r2SCAN+D3(BJ) run on CaAlAsO in P63mc, (11-20) surface, 5.8 Å film finished: CBM depth below vacuum = 2.7 eV
DFT (LDA) run on HfW₂O₈ in #164, 2D slab, 1 ML finished: CBM depth below vacuum = 5.3 eV
SOGGA run on Ca₆S₅ in #12, (010) face, t_film = 11.9 Å finished: CBM depth below vacuum = 2.6 eV
DFT (LDA) run on Bi₃InS₆ in #11, (010) face, t_film = 8.0 Å finished: CBM depth below vacuum = 4.4 eV
hybrid DFT (HSE06) run on BeCd4SSe4 in R3m, (11-20) surface, 4.1 Å film finished: CBM depth below vacuum = 3.4 eV
DFT (r2SCAN) run on InGa₂AlS₆ in #15, (001) face, t_film = 9.3 Å finished: CBM depth below vacuum = 4.8 eV
DFT (r2SCAN) run on KAsSeO6 in P312, (11-20) surface, 9.7 Å film finished: CBM depth below vacuum = 4.9 eV
HSE03 run on orthorhombic CdSnO₃, (100) face, t_film = 11.2 Å finished: CBM depth below vacuum = 4.9 eV